1. TaMo3S4Se4, nitrogen substituting for sulfur (N_S) (site 2 of 4) in a sheet, 1 of 12 replaced: PBEsol N(E) within ~0.4 eV of EF 0.328 states/eV per atom
2. GeSi5 [P63mc]: PBEsol lattice parameter a 3.857 Å, cell parameter along the c axis 19.13 Å
3. KHfO3(010) surface [C2/c, No. 15], 11.4 Å thick: rMS-RPBEl (remark: doubtful: it includes the strain energy of another functional's geometry) surface energy 1.14 J m-2
4. Pb3Sn2S4Se [I4mm], (100) surface, 4.2 Å film: PBEsol EA 3.30 eV
5. WTiSiC3(11-20) surface [P3m1, No. 156], 4.7 Å thick: HSE06 theoretical band gap 0.28 eV
6. NaLiSiH6 [P312], neutral Na-on-Si antisite, 72-atom cell: r2SCAN average displacement of first-nearest-neighbor atoms away from the defect site 0.377 Å, maximum host-atom displacement Δr_max 0.988 Å
7. hexagonal triberyllium dinitride(10-10) surface, 4.9 Å thick: N12-SX (remark: doubtful: it includes the strain energy of another functional's geometry) surface energy 1.76 J m-2
8. MnCo3Ni4Al8 [I4/mmm, No. 139]: MACE-MPA-0 (machine-learned potential) G_VRH 84.81 GPa, VRH Young's modulus 217.0 GPa, maximum zone-centre vibrational frequency of the computational cell 349.2 cm-1, mixing energy relative to MnNiAl2 and CoNiAl2 in the P4/mmm structure 11.28 meV/atom, Voigt-Reuss-Hill Poisson ratio ν_VRH 0.279, polycrystalline P-wave velocity 6.835 km/s
9. Mo5RuAl2 [P-4m2, No. 115], neutral carbon interstitial (C_i), 32-atom simulation cell, with respect to the elemental phases: HSE06 (remark: doubtful: it includes the strain energy of another functional's geometry) E_f 2.69 eV
10. Ta2TiSiC4(11-20) surface [P3m1, No. 156], 6.5 Å thick: r2SCAN+SOC (remark: doubtful: it includes the strain energy of another functional's geometry) surface energy 2.09 J m-2
11. Co3RhTe4Br4 [R3m, No. 160]: r2SCAN+rVV10 ρ 6.429 g cm⁻³, average nearest-neighbor distance ⟨dNN⟩ 2.516 Å, lattice parameter a 7.265 Å, cell parameter along the c axis 18.81 Å, average distance from Co to its 6 nearest neighbors 2.516 Å, average distance from Rh to its 6 nearest neighbors 2.588 Å
12. M-type gadolinium orthotantalate [C2/c, No. 15]: PBEsol largest on-site spin moment 6.871 μB